[r2SCAN meta-GGA] Rh (Fm-3m, no. 225), fully relaxed (111)[-1-12] shear deformation: d_min(Rh–Rh) at peak stress (neighbor pairs of the unstrained lattice) = 2.53 Å, d_max(Rh–Rh) at peak stress over the neighbour pairs of the undeformed lattice = 2.91 Å